Simulation summary

When Be2Si2P3Bi (C2, no. 5) is calculated with DFT-PBEsol (remark: doubtful: the gap is so narrow that the bands may be inverted), the hole eff. mass (directional harmonic avg.) is 0.313 m_e.
We ran DFT-r2SCAN on Mg2CdZnO4 (P4mm, no. 99) and found that its hole eff. mass (directional harmonic avg.) is 0.681 m_e.
When GaAl4P5 (I-4m2, no. 119) is calculated with TASK, the hole eff. mass (directional harmonic avg.) is 0.367 m_e.
We ran r2SCAN+D3(BJ) on LaHSe2 (P21/m) (remark: doubtful) and found that its hole eff. mass (directional harmonic avg.) is 0.584 m_e.